First-principles data

## MgCd3Te4 (Cm), -1.2% biaxial strain in the (010) plane
PBEsol results
strain energy Es: 1.919 meV/atom
average in-plane stress (σxx + σyy)/2 (tensile > 0): -0.686 GPa